DFT results

| compound | space group | case | theory | mean dopant–neighbour distance over the 6 closest atoms [Å] | relative change in mean atomic volume [%] |
|---|---|---|---|---|---|
| W6MoN7 | P-6m2 | Cl substituting for N (site 2 of 4), 14.3% Cl | r²SCAN | 2.693 | 9.291 |